Simulation summary

We ran rev-vdW-DF2//r2SCAN+rVV10 on α-quartz SiO2(0001) (9.7 geminal silanols per nm²) with adsorbed CH4 (intact molecule, surface coverage 0.70 nm^-2) (remark: the same calculation in r2SCAN+rVV10 missed its lab check) and found that its adsorption energy (negative if bound) is -0.11 eV.